Compound & System & Method & Result \\
\hline
the gas-phase ligand exchange MoHF5 + AlH3 → MoH2F4 + AlH2F & - & ωB97X-D3(BJ) & length of the first reactant's molybdenum–fluorine bond undergoing reaction 1.83 Å; Mayer bond order in reactant 1 of the Mo–F bond involved in the reaction 0.94; Hirshfeld atomic charge on molybdenum in reactant 1 1.06 e; internuclear distance of the reacting Al–H bond in the second reactant 1.59 Å; Mayer bond index for the Al-H bond that reacts in the second reactant 0.95; Hirshfeld charge of the aluminum atom in the second reactant 0.49 e \\
MoCl2F4 + HCl → MoCl3F3 + HF TS (protolysis, gas phase) & singlet path & ωB97X-D3(BJ) & breaking Mo–F bond length 2.09 Å; breaking-bond Mo-F MBO 0.52; breaking H–Cl bond length 1.45 Å; breaking-bond H-Cl MBO 0.60; Mo-Cl distance (forming bond) 2.72 Å; Mayer bond index for the forming Mo-Cl bond 0.61 \\